compound & system & functional & remark & result \\
\hline
a shorted capacitor of polar (Pca21) HfO2 (111) between Ru(0001) electrodes & 6 cation planes thick, hcp Ru strained to fit the film, abrupt single-domain model, polarization counted from cubic fluorite, with 1/2 O added for each outermost cation at its top interface & LDA on r²SCAN+rVV10 geometries & not checked against measurements & difference between the polarities in the two interfaces' mean electron barrier (polarized up minus down) 0.01 eV; energy difference between the polarities (polarized up minus down) -0.51 J/m² \\
short-circuited TiN(111)/Hf₀.₅Zr₀.₅O₂(001)/TiN(111) capacitor with a polar Pca2_1 film and Ti-terminated electrodes & 8 cation planes thick, ordered alloy, rock-salt TiN strained to fit the film, single domain, polarization counted from cubic fluorite, with Sn in place of all the outermost cations at its top interface & LDA on r²SCAN+rVV10 geometries & not checked against measurements; an interface reacted & difference between the polarities in the two interfaces' mean electron barrier (polarized up minus down) -0.22 eV; energy difference between the polarities (polarized up minus down) -0.95 J/m² \\
wurtzite Al₀.₆₇Sc₀.₃₃N(0001) capacitor with short-circuited Mo(110) electrodes & 8 cation planes thick, ordered alloy with zigzag chains of the rarer cation, bcc Mo strained to fit the film, abrupt single-domain model, with 1/3 N added for each outermost cation at its top interface & RPBE on r²SCAN+rVV10 geometries & not checked against measurements; an electrode reconstructed & difference between the polarities in the two interfaces' mean electron barrier (polarized up minus down) 0.01 eV; energy difference between the polarities (polarized up minus down) -0.77 J/m² \\
short-circuited TiN(111)/HfO₂(001)/TiN(111) capacitor with a polar Pca2_1 film and Ti-terminated electrodes & 8 cation planes thick, rock-salt TiN strained to fit the film, abrupt single-domain model, polarization counted from cubic fluorite, with 1/2 F added for each outermost cation at its top interface & r²SCAN+rVV10 & not checked against measurements & difference between the polarities in the two interfaces' mean electron barrier (polarized up minus down) -0.36 eV; energy difference between the polarities (polarized up minus down) -0.19 J/m²; voltage on the top electrode that makes both polarities equally stable (to first order) 0.18 V \\
wurtzite AlN(0001) capacitor with short-circuited Pt(111) electrodes & 8 cation planes thick, fcc Pt strained to fit the film, single domain, with 1/3 F added for each outermost cation at its top interface & LDA on r²SCAN+rVV10 geometries & not checked against measurements; an electrode reconstructed; an interface reacted & difference between the polarities in the two interfaces' mean electron barrier (polarized up minus down) -0.11 eV; energy difference between the polarities (polarized up minus down) -0.32 J/m² \\
shorted metal-ferroelectric-metal structure of Pca2_1 Hf₀.₅Zr₀.₅O₂(001) with W(110) as top and bottom electrodes & 8 cation planes thick, ordered alloy, bcc W strained to fit the film, single domain, polarization counted from cubic fluorite, with Ga in place of all the outermost cations and 1/2 O removed for each outermost cation at its top interface & RPBE on r²SCAN+rVV10 geometries & not checked against measurements; an interface reacted & difference between the polarities in the two interfaces' mean electron barrier (polarized up minus down) -0.69 eV; energy difference between the polarities (polarized up minus down) -1.05 J/m² \\
shorted metal-ferroelectric-metal structure of Pca2_1 Hf₀.₅Zr₀.₅O₂(001) with Mo(110) as top and bottom electrodes & 8 cation planes thick, ordered alloy, bcc Mo strained to fit the film, abrupt single-domain model, polarization counted from cubic fluorite, with Pt in place of the metal of the electrode's first plane at its top interface & RPBE on r²SCAN+rVV10 geometries & not checked against measurements; an electrode reconstructed & difference between the polarities in the two interfaces' mean electron barrier (polarized up minus down) 0.64 eV; energy difference between the polarities (polarized up minus down) -0.86 J/m² \\
shorted metal-ferroelectric-metal structure of Pca2_1 ZrO₂(111) with Ru(0001) as top and bottom electrodes & 6 cation planes thick, hcp Ru strained to fit the film, abrupt single-domain model, polarization counted from cubic fluorite, with 1 O added for each outermost cation at its top interface & RPBE on r²SCAN+rVV10 geometries & not checked against measurements & difference between the polarities in the two interfaces' mean electron barrier (polarized up minus down) -0.27 eV; energy difference between the polarities (polarized up minus down) -0.35 J/m² \\
(0001)-oriented wurtzite Al₀.₆₇Sc₀.₃₃N between short-circuited titanium-terminated TiN(111) electrodes & 8 cation planes thick, ordered alloy with zigzag chains of the rarer cation, rock-salt TiN strained to fit the film, abrupt single-domain model, with Pt in place of the metal of the electrode's first plane at its top interface & LDA on r²SCAN+rVV10 geometries & not checked against measurements; the electrode is strained by up to 5.6%; an electrode reconstructed & difference between the polarities in the two interfaces' mean electron barrier (polarized up minus down) -0.16 eV; energy difference between the polarities (polarized up minus down) -1.88 J/m² \\
polar orthorhombic Hf₀.₅Zr₀.₅O₂(111) thin film (space group Pca2_1) with iridium (111) top and bottom electrodes shorted together & 6 cation planes thick, ordered alloy, fcc Ir strained to fit the film, abrupt single-domain model, polarization counted from cubic fluorite, with 1/2 O added for each outermost cation at its top interface & r²SCAN+rVV10 & not checked against measurements & difference between the polarities in the two interfaces' mean electron barrier (polarized up minus down) -0.19 eV; energy difference between the polarities (polarized up minus down) -0.62 J/m²; voltage on the top electrode that makes both polarities equally stable (to first order) 0.99 V \\